Calculated properties

r²SCAN predicts that Ag₂MgGeS₄ (space group Pmn2₁) has a formation energy of -0.65 eV per atom.
r²SCAN gives the (1 0 0) facet of Y₂AuIn (space group P4/mmm) (AuIn termination above 2 Y) a work function of 4.39 eV.